HSE06 on r2SCAN geometries predicts that a Zn atom (bonded to 5 O; 2.37 Å from the defect) at interstitial H (charge +1; as a hydroxyl; nearest metals Zn at 2.4 Å, Zn at 2.4 Å, In at 2.5 Å, Ga at 2.6 Å and Ga at 2.9 Å) in amorphous InGaZnO4 (cooled at 3 K/ps) (remark: such values missed their lab check; a learned potential made the glass; includes a lasting rearrangement of the glass) has a C_Q (e²qQ/h) of ⁶⁷Zn of -19.4 MHz.